Simulation summary

BeSnSb2 [I-42d, no. 122], temperature: 900, bands: hse06, carriers: holes, doping: 19; phonons at Γ and the response to a field (r²SCAN+rVV10); low-frequency dielectric constant used as input to AMSET: 15.0; effective PO phonon energy ħω_PO: 17 meV
AuSiP [R3m, no. 160]; r²SCAN+rVV10; incompressibility: 91 GPa
Y3GaO6 [Cmc21, no. 36]; Boltzmann equation in r²SCAN+rVV10; off-diagonal fraction κ_OD/κ_L at 300 K (BTE, r2SCAN): 6.52 %; r2SCAN+rVV10 anisotropy ratio (max/min) of the lattice thermal conductivity at 300 K: 1.6; lowest directional κ_L at 300 K (r2SCAN+vdW): 5.22 W/m-K; mean phonon Γ/ω (r2SCAN+vdW, 300 K): 1.6 %; direction-averaged lattice contribution to the thermal conductivity at 300 K from Boltzmann transport theory at the r2SCAN level: 6.69 W/m-K
Ag2O3 (silver(III) oxide) [Fdd2, no. 43]; DD-r²SCANH with spin-orbit coupling; calculated bandgap energy: 1.33 eV
ZrAs (zirconium monoarsenide) [Fm-3m, no. 225]; phonons alone in r²SCAN, at 300 K; electronic mean free path ℓ at T = 300 K from r²SCAN, with any spin–orbit coupling correction included: 2.7 nm; phonon-limited electrical resistivity at 300 K (r2SCAN, including any spin-orbit correction): 40.35 μΩ cm
Zr5Al3C (21-31) surface [P63/mcm, no. 193]; r²SCAN; surface formation energy: 1.91 J/m^2
Mn2O(BO3) [P21/c]; Boltzmann equation in the hybrid HSE06 (remark: without scattering by spins); max-to-min anisotropy ratio of the phonon thermal conductivity at 300 K from HSE06 BTE calculations: 1.19; min. principal κ_L (300 K, BTE, HSE06): 3.44 W/m-K; average lattice thermal conductivity at 300 K (HSE06): 3.79 W/m-K
In2AlP3 [I-4m2, no. 119]; a fit to the RPA's screening (on r²SCAN's bands); inverse screening radius: 1.20 Å⁻¹
Nb3W (211) surface [Fm-3m, no. 225]; r²SCAN; surface formation energy: 2.84 J/m^2
NaScCl4 [Pbcn]; HSE; magnetic moment: 0.00 μB per atom
BaSb2O6 (barium antimonate) [P-31m, no. 162], temperature: 300; GGA-PBEsol; κ_L in the highest-conductivity direction (BTE, PBEsol, 300 K): 8.98 W/m-K; average lattice thermal conductivity of the isotopically pure crystal at 300 K (BTE, PBEsol): 7.22 W/m-K; relative contribution of four-phonon processes to the scattering of heat-carrying modes at 300 K, from the Boltzmann transport equation with the PBEsol functional: 6.7 %; MFP above which phonons contribute half of κ_L at 300 K from the Boltzmann transport equation with PBEsol: 22.4 nm; lattice thermal conductivity along the a axis at 300 K from the Boltzmann transport equation with the PBEsol functional: 8.98 W/m-K; κ_L along b at 300 K (BTE, PBEsol): 8.98 W/m-K
YSbO4 [P21/c, no. 14]; r²SCAN; ΔE_f: -2.56 eV per atom